Crystal, Symmetry, Case, Theory, Remark, Result
Sn3ZrS3Se5, #6, -, PET-OMat-S+D3(BJ) (machine-learned potential), -, G_H 18.19 GPa; isotropic Young's modulus in the Voigt–Reuss–Hill (VRH) scheme 46.52 GPa; isotropic Poisson ratio (VRH) 0.279
ordered Sc0.5Al0.5N, #156, -, PW91, -, computed energy band gap 3.2 eV
Zn4S3Se, P3m1, -, PET-OMAD-S (machine-learned potential), -, mean atomic volume 20 Å3/atom
hafnium germanide HfGe, #63, -, PBE, -, mean atomic volume 21 Å3/atom
Fe-Co-Ni compound Fe7Co6Ni, #10, ε_biax = -1% in the (001) plane, PBE, -, mean atomic volume 11 Å3/atom
CdZn2Te3, Imm2, -, PBE, -, directionally averaged hole effective mass (harmonic mean) 0.164 m_0
zinc-blende GeC, F-43m, +3% biaxial strain in the (001) plane, PBEsol, -, computed energy band gap 1.0 eV
Sn2GeTe3, #164, -, PBE, -, a 4.434 Å; c lattice constant 10.89 Å; crystallographic density D_x 6.207 g/cc; mean NN distance 3.115 Å; minimum first-shell distance around Ge 3.044 Å; distance from Ge to its farthest first-shell neighbor 3.044 Å
Y-Sc-Rh compound Y3ScRh4, #229, -, PBE, -, crystallographic density D_x 7.738 g/cc; mean NN distance 2.932 Å; a 6.771 Å; mean bond length between the Rh site and its 8 nearest neighbours 2.932 Å
lithium yttrium silver phosphide LiYAgP2, #47, +2% strain applied along the [010] axis, PBEsol, -, a 3.835 Å; unit-cell parameter b 3.984 Å; c lattice constant 5.519 Å; crystallographic density D_x 5.232 g/cc; mean NN distance 2.502 Å; minimum first-shell distance around P 2.203 Å
vanadium ruthenium niobium oxide VRuNb2O8, #71, -, PBEsol, doubtful, computed energy band gap 0.0 eV
B8 AlP, -, -, r²SCAN, -, mean atomic volume 16 Å3/atom
niobium sulfide Nb2S5, #139, -, PET-OMAD-S (machine-learned potential), -, single-crystal elastic constant C44 7.48 GPa
ordered CdS0.5Se0.5, #156, -, PBE, -, a 4.279 Å; c lattice constant 6.987 Å; crystallographic density D_x 5.035 g/cc; mean NN distance 2.593 Å
Fe2CoPd2Ni, Amm2, -, PBEsol, -, net magnetic moment μ 1.5 μB per atom
niobium cobalt silicide NbCoSi, #189, shear strain of +1.12% between the [0001] and [1-100] directions, SCAN, -, DOS within ~0.2 eV of E_F 0.707 states/eV per atom
Zr3GeO8, #71, +1% strain applied along the [010] axis, PBE, -, a 6.368 Å; unit-cell parameter b 6.856 Å; c lattice constant 6.793 Å; crystallographic density D_x 5.311 g/cc; mean NN distance 2.007 Å; minimum first-shell distance around Zr 2.061 Å
Co-Ni-Al compound CoNi2Al3, #123, ε_biax = +1% in the (001) plane, LDA, -, DOS within ~0.4 eV of E_F 0.490 states/eV per atom; spin polarisation of the electronic states near the Fermi level 2.20 %; largest atomic spin magnetic moment 0.175 Bohr magnetons; elastic strain energy 1.417 meV atom⁻¹; average in-plane stress (tensile positive) 1.849 GPa
WMo3Te8, Pmm2, -1.6% biaxial strain in the (010) plane, rev-vdW-DF2, -, a 3.478 Å; unit-cell parameter b 14.19 Å; c lattice constant 6.026 Å; crystallographic density D_x 8.333 g/cc; mean NN distance 2.722 Å; minimum first-shell distance around Mo 2.721 Å
Fe3Au, Pm-3m, -, r²SCAN, without LO-TO splitting, highest-frequency Γ mode without LO–TO splitting 255 cm⁻¹
hafnium titanium vanadium oxide Hf2TiVO8, #12, -, PET-OMat-S (machine-learned potential), -, lowest q = 0 optical phonon frequency ν_opt (minus sign if imaginary) -77.97 cm⁻¹
lanthanum iridium germanide LaIrGe, #109, -, PET-OMat-S (machine-learned potential), -, mean atomic volume 23 Å3/atom
ordered Hf0.5Zr0.5O2, #11, "(010) biaxial strain, ε_∥ = -1.5%, ε_⊥ = 0", PBE, doubtful: the differences between the cells may be largely numerical noise or rounding, conduction-band effective mass 0.86 m_0
ScB3N4, #44, P = 3 GPa, rVV10, -, DOS within ~0.2 eV of E_F 0.118 states/eV per atom